Calculated properties

Q: What does HSE06@PBE give for Cd3ZnS2Se2 in Cmm2?
A: The computed direct gap E_g,dir is 1.806 eV.

Q: What does PET-MAD-S 1.6 (machine-learned potential) give for cubic Si₈Ge₇C in F4̄3m ((001)-plane biaxial strain: +2%, cell clamped out of plane)?
A: The E_strain is 9.476 meV atom⁻¹ and the average of the two in-plane principal stresses (tension taken as positive) is 3.686 GPa.

Task: estimate the PBE result for Ni6GaAl in P4/mmm.
Answer: density of states within about 0.2 eV of the Fermi energy 0.779 states/eV per atom, electron spin polarization in an energy window around E_F -50.81 % and maximum site-projected spin moment 0.269 μB

Q: What does PBE+D3(BJ) give for hexagonal La₂O₃ (uniaxial [0001] strain of +1%) (remark: doubtful)?
A: The CBM effective mass is 1.50 m₀.

Task: estimate the r2SCAN result for Sn3SiO8 in C2/m (+0.5% biaxial strain in the (001) plane).
Answer: maximum first-shell Sn–neighbour separation r_max 2.105 angstrom and strain along the (001) plane normal -0.565 %

Task: estimate the LDA result for Pt2Mo-type VNi₂ in Immm (uniaxially strained by +4.5% along [100], zero transverse strain).
Answer: density of states within about 0.2 eV of the Fermi energy 0.933 states/eV per atom and mean Fermi velocity ⟨v_F⟩ 3.125 10⁵ m/s

Task: estimate the LDA result for tetragonal FeCoGa₂ in P4/mmm (uniaxial [110] strain of -3.6%).
Answer: density of states within about 0.2 eV of the Fermi energy 0.758 states/eV per atom, mean Fermi velocity ⟨v_F⟩ 2.648 10⁵ m/s, electron spin polarization in an energy window around E_F -44.89 % and maximum site-projected spin moment 0.442 μB

Task: estimate the PBEsol result for orthorhombic MgB₂Ge₂ in Pnnm (remark: doubtful).
Answer: density of states within about 0.2 eV of the Fermi energy 0.143 states/eV per atom

Q: What does AM05 give for rhombohedral InGaZnO₄ in R3m (uniaxial [112̄0] strain of +2%)?
A: The E_strain is 2.116 meV atom⁻¹ and the axial stress under uniaxial loading (tensile positive) is 2.750 GPa.

Task: estimate the PET-MAD-S 1.6+D3(BJ) (machine-learned potential) result for AlSb in F-43m.
Answer: empirically estimated Vickers hardness 3.963 GPa, v_L (polycrystal) 4.534 km/s, shear sound speed (polycrystalline) 2.487 km/s and Debye temperature Θ_D from the average sound velocity 268.4 K
As measured, it has a microindentation hardness of 400 kgf/mm² (sphalerite, 50 g load), a longitudinal speed of sound of 4.85 km/s (298 K), a transverse speed of sound of 2.84 km/s and a Debye temperature of 292 K (zincblende, 300 K).

Q: What does PBE give for cubic Ba₂YNbO₆ in Fm3̄m (-1.5% isotropic strain within the (110) plane) (remark: doubtful)?
A: The static dielectric constant ε_0 is 75.
Experimentally, unstrained Ba2YNbO6 (Fm-3m) has a static permittivity of 29 (ceramic, 300 K, at 4.9 GHz).

Q: What does PBE give for rhombohedral Sc₃GaAl₄N₈ in R3̄m?
A: The formation energy from the elements is -1.3 eV/atom.